Simulation summary

crystal, space group, case, method, remark, result
cobalt, "P6/mmm, hexagonal", "(0001) surface, 6.4 Å film", GGA-PBEsol, doubtful, magnetocrystalline anisotropy (positive for an easy axis) -0.197 meV/atom; magnetocrystalline anisotropy per area of the film (positive for an easy axis) -1.923 mJ/m²
FePt₂, "I4/mmm, tetragonal", "(001) surface, 17.0 Å film", WC, doubtful, magnetocrystalline anisotropy (positive for an easy axis) 1.848 meV/atom
MnFeAu4Zn2, P4/mmm, -, BEEF-vdW, doubtful, magnetocrystalline anisotropy (positive for an easy axis) -0.042 meV/atom; magnetocrystalline anisotropy per volume (positive for an easy axis) -0.447 MJ/m³